{"compound": "Mg at the Σ3 (111)[1-10] symmetric tilt grain boundary in fcc Rh", "system": "one solute atom per 0.75 nm²", "method": "r2SCAN meta-GGA", "remark": "this method missed its lab check", "solute segregation energy to the lowest-energy site from a substitutional site in bulk Rh (negative if bound) [eV]": -0.10}
{"compound": "slab model of the tetragonal ZrO2 (101) surface (P42/nmc, free-standing, 6 cation layers)", "system": "indexed on a 3.6 × 3.6 × 5.2 Å cell, with 2 H2O taken up on each face, doped with 2 Y for Zr and 1 O vacancy per 45 Å² cell, dopants in the outermost cation layer", "method": "PBEsol on r²SCAN+rVV10 geometries", "remark": "not checked against measurements", "E_sol (from bixbyite Y2O3, releasing m-ZrO2) [eV per Y]": -0.650}
{"compound": "non-crystalline Ga2O3", "system": "O atom (neighbours Ga at 1.79 Å (which has 4 O), Ga at 1.82 Å (5 O)), sample 6, generated by quenching, no defect introduced, smeared by 1 eV, energy axis anchored to the peak position measured for ZnO", "method": "r²SCAN with half a core hole", "remark": "such values missed their lab check; a learned potential made the glass", "onset energy of the oxygen K-edge NEXAFS spectrum at the 0.25 Mb level [eV]": 531.88, "intensity-weighted mean energy of the O K-edge absorption (528–548 eV) [eV]": 538.97, "O K-edge XAS peak position (1st of 2 peaks) [eV]": 536.7, "photon energy of O K-edge absorption peak 2 of 2 [eV]": 538.7}
{"compound": "non-crystalline Ga-Zn oxide of metal composition Ga:Zn = 2:1", "system": "O atom (bonded to 2 Ga and 1 Zn; 2.95 Å from the defect) at an O vacancy holding two H (charge +2; as one H on metal and a hydroxyl; the missing O was bonded to 2 Ga and 1 Zn; nearest metals Zn at 1.7 Å, Ga at 1.8 Å, Ga at 3.1 Å, Ga at 3.3 Å and Ga at 3.3 Å)", "method": "r2SCAN meta-GGA", "remark": "not checked against measurements; a learned potential made the glass; includes a lasting rearrangement of the glass; without the cell's charged background, about 0.2 eV higher per unit of positive charge; with the core hole its sign may differ", "initial-state O 1s core-level binding energy shift relative to the O average in the defect-free film [eV]": 0.47, "defect-induced initial-state shift in the O 1s binding energy of the same atom [eV]": -0.11}